Simulation summary

Calculations on Ge-site P in CaMgGe (P4/nmm, #129) (1 out of 8) with TM (remark: doubtful: the moment doesn't fit the electron count, so bands are partly filled on this k-mesh) yield a calculated E_gap (HOMO-LUMO) of 0.000 eV.
With HSE06, we obtain for the (001) surface of Hf2CrN3 (I4/mmm) (6.6 Å film) (remark: doubtful: it includes the strain energy of another functional's geometry) a surface energy per unit area of 1.13 J m-2.
Calculations on the (111) surface of Rh3Ni (Pm-3m) (8.6 Å film) with r2SCAN (remark: doubtful) yield a magnetization M of 0.71 μ_B/atom.
Calculations on Nb5Mo4 (I4/mmm) with PBEsol yield an E_f of -0.11 eV/atom.
Calculations on Si-site Au in trinickel silicide (Pm-3m, #221) (with 11.1% gold) with SCAN+rVV10 yield a near-Fermi-level density of states (DOS, window half-width ≈ 0.4 eV) of 0.827 states/eV per atom.
With HSE06, we obtain for Zn substituting for In in Sc3In2Al2N7 (R-3m) (25% Zn) (remark: doubtful: the moment doesn't fit the electron count, so bands are partly filled on this k-mesh) a calculated maximum bandgap in the neighbourhood of the Fermi energy of 0.433 eV, a calculated E_gap (HOMO-LUMO) of 0.000 eV, a total spin magnetic moment of the cell of 0.750 Bohr magnetons and a largest on-site spin moment of 0.421 Bohr magnetons.
With AM05, we obtain for Ge-site Sn in GeCu2O4 (C2/c, #15) (1 out of 4) (remark: doubtful: it includes the strain energy of another functional's geometry) a substitution energy E_sub of 0.59 eV.
With LDA, we obtain for W2SeTe3 (P2/m) (remark: doubtful: it includes the strain energy of another functional's geometry) an E_f of -0.21 eV/atom.
Calculations on a neutral He interstitial defect in hexagonal close-packed barium (36-atom supercell, referenced to the pure elements) with r2SCAN yield an E_form of 0.75 eV.
Calculations on a (100) slab of GaAl4P2As3 (I-4m2, #119) (film thickness 4.0 Å) with HSE06 yield a calculated bandgap of 2.72 eV.
Calculations on a (100) slab of Li2BaGeO4 (I-42m, #121) (film thickness 10.8 Å) with r2SCAN yield a surface energy per unit area of 0.86 J m-2.
Calculations on a neutral Pt vacancy (site 1 of 3) in Ca2Pt4AgGa3 (P-4m2) (30-atom cell, from the pure elements) with r2SCAN yield an E_form of 2.00 eV.